DFT results

At the hybrid DFT (HSE06) level, Y2PtTe in R-3m (remark: without LO-TO splitting) shows a highest Γ-point phonon frequency of 177 cm⁻¹. At the DFT (r2SCAN) level, rhombohedral In3Ga4P4As3 in R3m, #160 shows a cell volume per atom of 23.7 A^3/atom. At the optB88-vdW level, rhombohedral lutetium bismuth oxide (LuBiO3) in R-3, #148 shows a cell volume per atom of 15.5 A^3/atom. According to r2SCAN+D3(BJ), Na4SeS in Pmmn (2 + 2 superlattice) has a harmonic mean of the directional hole effective masses of 1.538 m_e. At the PET-OMAD-S (machine-learned potential) level, trigonal In2Ga2As3Sb in P3m1, #156 (-0.8% uniaxial strain parallel to [1-100]) shows a cell volume per atom of 26.8 A^3/atom. According to mBEEF, trigonal Hf2ZrSe2Te4 in P3m1, #156 (+1.6% uniaxial strain parallel to [11-20]) has a mean density of states in a window of roughly ±0.2 eV centred on EF of 0.146 states/eV per atom. According to SG4, cubic Zr-Ti-Ag-In compound Zr3TiAg4In4 in P-43m, #215 has a cell volume per atom of 21.6 A^3/atom. At the hybrid DFT (HSE06) level, tetragonal ordered Ta0.125Nb0.875 in P4/mmm, #123 (constrained to the TaW7 lattice) shows a lowest ω_opt(Γ) (< 0 if imaginary) of 107.7 cm⁻¹. At the DFT (LDA) level, monoclinic beryllium cadmium zinc selenide (BeCdZn2Se4) in Cm, #8 shows a harmonic mean of the directional hole effective masses of 0.257 m_e. According to PET-OMat-S+D3(BJ) (machine-learned potential), orthorhombic MgZnSiO4 in Imma, #74 has a lowest ω_opt(Γ) (< 0 if imaginary) of 163.2 cm⁻¹, an average lattice thermal conductivity at room temperature of 13.82 W/(m K) and an average κL at room temperature (isotopically pure) of 14.19 W/(m K). According to LDA (VWN), rhombohedral palladium gallium oxide (PdGaO2) in R-3m, #166 has a mean density of states in a window of roughly ±0.4 eV centred on EF of 0.196 states/eV per atom. According to LDA (VWN), Mn2PtNi9 in P-3m1 (remark: doubtful: it includes the strain energy of another functional's geometry) has an energy relative to the composition-weighted average of MnNi3 and PtNi3 in their Pm-3m forms of 20.67 meV atom⁻¹.